Formula & Space group & Theory & Re(ε) at 633 nm & Im(ε) at 633 nm \\
\hline
Nb$_{2}$Ni$_{3}$Ir$_{3}$ & Pmmm & r²SCAN & 9.5 & 47 \\